Computed values

Q: What does mTASK give for Cd3HgS4 in Pm-3m?
A: The density of states within about 0.4 eV of the Fermi energy is 0.103 states/eV per atom.

Task: estimate the HSE06 result for a (001) slab of anticotunnite magnesium silicide (4.0 Å thick layer).
Answer: electron affinity 2.84 eV

Task: estimate the PET-OMat-S (machine-learned potential) result for a neutral carbon vacancy defect (VC) (site 2 of 2) in Hf6C3N2O in P-1 (36-atom supercell, elemental reference states).
Answer: formation energy E_f 2.34 eV

Task: estimate the PBEsol result for Zn4Ni5Ir in P4/mmm (remark: without LO-TO splitting).
Answer: highest phonon wavenumber at q = 0 (without LO–TO splitting) 266 1/cm

Q: What does PET-OMat-S (machine-learned potential) give for CuIrS2 in R-3m?
A: The volume is 18.7 Å³/atom.

Task: estimate the MACE-MPA-0 (machine-learned potential) result for the (001) surface of CoAl12 in Im-3 (11.1 Å film).
Answer: γ_surf 0.96 J m-2

Task: estimate the HSE06 result for substitutional indium on the lithium site (InLi) in lithium niobite (LiNbO2) (site fraction 1/8).
Answer: theoretical largest gap near E_F 1.838 eV and theoretical occupied-unoccupied gap 1.838 eV

Q: What does EAM (force field) give for the (11-20) surface of CoNi4Cu3 in P3m1 (3.7 Å film)?
A: The γ_surf is 1.95 J m-2.

Task: estimate the r2SCAN result for substitutional aluminum on the germanium site (AlGe) (3-fold site) in ZrGe2N4 in R3m (site fraction 1/8).
Answer: total spin magnetic moment of the cell 0.998 Bohr magnetons and highest spin magnetic moment among all atomic sites 0.073 Bohr magnetons

Task: estimate the r2SCAN result for Si substituting for Ga (11-fold site) in TiIrGa5 in P4/mmm (10% Si).
Answer: density of states within about 0.4 eV of the Fermi energy 0.403 states/eV per atom

Task: estimate the LDA result for the (100) surface of SrAl2TiO6 in C2/c (7.8 Å film) (remark: doubtful: it includes the strain energy of another functional's geometry).
Answer: γ_surf 0.69 J m-2

Task: estimate the PBEsol+SOC result for a neutral Br vacancy (next to 3 Cd) in CdMnBr4 in R-3m (24-atom cell) (remark: doubtful: the moment doesn't fit the electron count, so bands are partly filled on this k-mesh).
Answer: total spin magnetic moment of the cell 20.55 Bohr magnetons, highest spin magnetic moment among all atomic sites 4.424 Bohr magnetons and magnitude of the largest atomic orbital magnetic moment 0.010 Bohr magnetons

Task: estimate the LDA result for Al6NiRh5 in Immm (remark: doubtful: it includes the strain energy of another functional's geometry).
Answer: enthalpy of formation -0.99 eV atom⁻¹

Q: What does PBEsol give for Al substituting for Zn in Hf2PdZnGe2 in Pmc21 (1 in 4)?
A: The ΔE_sub is -0.27 eV.

Task: estimate the HSE06 result for the neutral lithium interstitial (Li_i) in Zn5Se4Te in Imm2 (30-site supercell).
Answer: theoretical largest gap near E_F 1.904 eV and theoretical occupied-unoccupied gap 0.000 eV

Q: What does r2SCAN give for Al2Co3Ti in P4/mmm (remark: doubtful: it includes the strain energy of another functional's geometry)?
A: The enthalpy of formation is -0.53 eV atom⁻¹.